Simulation summary

crystal	case	method	remark	result
gaseous Ni(CO)(N2)	name: carbonyl(dinitrogen)nickel	CCSD(T)//ωB97X-D3(BJ)	not checked against measurements; a large triples correction	VIE 7.83 eV; first adiabatic ionization energy 7.70 eV
amorphous InGaZnO4	O atom (bonded to 1 In, 1 Ga and 1 Zn; 2.85 Å from the defect) at an O vacancy holding two H (charge +2; as one H on metal and a hydroxyl; the missing O was bonded to 2 In, 1 Ga and 1 Zn; nearest metals In at 2.0 Å, Zn at 2.1 Å, Ga at 2.3 Å, In at 2.8 Å and Zn at 3.2 Å)	LAK on r2SCAN geometries	such values missed their lab check; a learned potential made the glass	¹⁷O quadrupolar coupling constant C_Q 4.44 MHz
diamond (C)	Be on a lattice site (Be_C)	DFT (r2SCAN)	this charge state isn't settled	Bader charge on Be for defect charge state q = 0 1.62 e
gaseous IrCp(CO)(CNMe)	CNMe: methyl isocyanide	PBE0-D3(BJ)	-	closest Ir-C separation between the central atom and its ligands 1.831 Å; longest Ir-C bond length, centre to ligand 2.288 Å; IAO atomic charge at the Ir center 0.62 e; QTAIM charge on the central Ir 0.53 e
gaseous MoO3⁺	doublet, cation of: molybdenum trioxide	ωB97X-D3(BJ)	-	shortest Mo–O bond length (central atom to ligand) 1.642 Å; longest center-to-ligand Mo–O distance 1.846 Å; angle between two Mo–O bonds 107 degrees
gas-phase reaction SiCl2(CH3)2 → SiCl2(CH2)(CH3) + H	-	ωB97M-V//PBE0-D3(BJ)	not checked against measurements	ΔH_298K of reaction 429.1 kJ/mol
gas-phase reaction InF2(OH) → InF2 + OH	-	a collision-limit estimate on PBE0-D3(BJ)	not checked against measurements	upper bound on log10(k∞/s⁻¹) at 200 °C -17.7; upper bound on log10(k∞/s⁻¹) at 300 °C -11.6; upper bound on log10(k∞/s⁻¹) at 400 °C -7.3
Al adatom on the CsCl-type NiAl(111) surface with Al termination	ideal cut, lowest-energy termination	PBEsol + transition-state theory with r2SCAN vibrations	the same calculation in r2SCAN missed its lab check on pure metals' adatoms; this ideal face wouldn't be stable in equilibrium	log10 of the single-defect diffusivity in cm² s⁻¹ at 300 °C -7.9; common logarithm of the surface mass-transport product δD (cm³/s) in stoichiometric material at 100 °C -24.9; common logarithm of the surface mass-transport product δD (cm³/s) in stoichiometric material at 300 °C -19.4; common logarithm of the surface mass-transport product δD (cm³/s) in stoichiometric material at 400 °C -17.9